DFT results

crystal, symmetry, theory, elastic shear modulus [GPa], Young's modulus (Y) [GPa]
KAg2SiTe4, I-42m, r²SCAN, 10, 28
cubic intermetallic MoBe₂₂, "Fd3̄m, #227", r²SCAN, 159, 341
cubic intermetallic La₃Pb, "Pm3̄m, #221", r²SCAN, 23.2, 59
orthorhombic TlF (thallium fluoride), "Pbcm, #57", r2SCAN+rVV10, 9, 24
tetragonal intermetallic LaCuAl₃, "I4mm, #107", PBE, 52, 129
hexagonal intermetallic Gd₂MnOs₃, "P6₃/mmc, #194", r²SCAN, 42, 116
tetragonal intermetallic LiCoSn₄, "I4/mcm, #140", r²SCAN, 47, 113
monoclinic UCsO₃Br, "P2₁/m, #11", r²SCAN, 13, 33
hexagonal Pd₃Rh₃SbAs₂, "P6̄2m, #189", r²SCAN, 35, 99
Ti3Cu, Pm-3m, PBE, 7, 20
hexagonal intermetallic MgAuIn, "P6̄2m, #189", r²SCAN, 25.9, 70
tetragonal intermetallic Ti₂Ni₂Sn, "P4/mbm, #127", r²SCAN, 73, 189
rhombohedral intermetallic Y₂Ni₃Rh, "R3̄m, #166", r²SCAN, 46.4, 125
triclinic MgMo₂S₄ (magnesium molybdenum sulfide), "P1̄, #2", r²SCAN, 57, 142
VRe2Al, Fm-3m, r²SCAN, 116, 305
Gd4ScN5, R-3m, r²SCAN, 116, 283